Simulation summary

crystal; case; method; remark; surface stress along the cell's 7.13 Å edge (positive if tensile) [N/m]; surface stress perpendicular to the cell's 7.13 Å edge (positive if tensile) [N/m]; magnitude of the shear surface stress along the cell's 7.13 Å edge [N/m]
a free-standing (101) film of 10 cation layers cut from tetragonal (P42/nmc) HfO2; indexed on a 3.6 × 3.6 × 5.2 Å cell, bare; r2SCAN+rVV10; not checked against measurements; 6.06; 5.34; 0.06